Calculated properties

formula & system & theory & remark & number of contacts from film Al to electrode Zr, normalized by interface area [per nm²] & shortest distance from a film aluminum atom to an electrode zirconium atom [Å] & mean contact distance d(Al_film–Zr_electrode) [Å] \\
\hline
shorted capacitor of wurtzite Al0.67Sc0.33N (0001) on Pt(111) and under Zr-ended ZrN(111) & 8 cation planes thick, ordered alloy with zigzag chains of the rarer cation, fcc Pt and rock-salt ZrN strained to fit the film, abrupt single-domain model, polarized away from the top interface, at the interface that the polarization points away from & r2SCAN+rVV10 & not checked against measurements & 21.7 & 3.26 & 3.28 \\